{"compound": "VPd2 on 3C-SiC(001)", "method": "r2SCAN", "specific interface energy γ_i [J/m^2]": 1.15}
{"compound": "Pt on InAs(001)", "method": "r2SCAN", "specific interface energy γ_i [J/m^2]": -0.12}
{"compound": "SiGe(001)–ScSn₂ interface", "method": "r2SCAN", "specific interface energy γ_i [J/m^2]": 0.45}
{"compound": "AlN(0001)–CuAl₂ interface", "method": "r2SCAN", "specific interface energy γ_i [J/m^2]": 1.48}